crystal  system  theory  ⟨d(Si–N)⟩ over 4 N neighbors of the defect Si [Å]
wurtzite AlN  Zn on the Al site next to Si on the Al site (ZnAl–SiAl), C1-symmetric defect with net charge +1  HSE06 at r2SCAN's lattice  1.770